[HSE06-D3(BJ)//r2SCAN+rVV10] a-SiO2 with a surface OH coverage of 4.1 per nm², RuO4 adsorbed on a full inhibitor layer of octylphosphonic acid (bound by OctPO3H2 + OH* → PC8H18O3* + H2O; 4.1 per nm²), less one molecule per cell,, supercell area of 1.45 nm² (remark: not checked against measurements; one patch of a glass that a learned potential made; the reference layer relaxed to a lower form; the slab has a lower form): molecular adsorption energy (negative if bound) = -0.58 eV
[r2SCAN+rVV10] amorphous Si3N4 surface with 4.3 NH2 nm⁻² and 4.3 NH nm⁻², RuO4 adsorbed on a full inhibitor layer of hexafluoroacetylacetone (enol) (bound by Hhfac + NH2* → C5HO2F6* + NH3; 1.7 per nm²), supercell area of 1.16 nm² (remark: not checked against measurements; one patch of a glass that a learned potential made; the slab has a lower form): molecular adsorption energy (negative if bound) = -0.49 eV